Simulation summary

At the DFT-r2SCAN level, Rb2FBr [P4/mbm] shows a mean electronic relative permittivity of 2.354.

According to DFT-PBE, ordered AlAs0.5Sb0.5 [Pmn21] (remark: doubtful) has a mean electronic relative permittivity of 11.22 and a long-wavelength refractive index (mean over directions) of 3.350.